formula  case  functional  remark  result
clean MgO(100) slab  surface Mg atom (bonded to 5 O, and to Si of the adsorbate; 0.1 Å above the adsorbate-free surface's top heavy atom) beside the adsorbed product of the step Si2Cl6 → SiCl3* + SiCl3* (SiCl3 = trichlorosilyl), coverage 0.71 × 10¹⁴ cm⁻²  HSE06 ΔSCF on r²SCAN+rVV10 geometries  its lab check passed, but had no case like this; its calibration, in a metal, may not carry over; the product may have lower forms  E<sub>B</sub>(Mg 2p3/2) (adsorbate-free surface E<sub>vac</sub> = 0, calibrated to one experimental line) 53.78 eV
clean, distorted cubic TaN(100) surface  Mg atom (bonded to 7 C, and to N of the surface) of intact adsorbed MgCp2, coverage 0.65 × 10¹⁴ cm⁻²  RPBE ΔSCF on r²SCAN+rVV10 geometries  its lab check passed, but had no case like this; the thin slab distorts; the surface is metastable, as it has a lower form; partly dissociated, with a bond stretched by over 18%; the slab is probably too thin, so it may be 0.4 eV off; its calibration, in a metal, may not carry over  Mg 2p3/2 BE (vs. E<sub>F</sub>, one-point calibration to experiment) 51.40 eV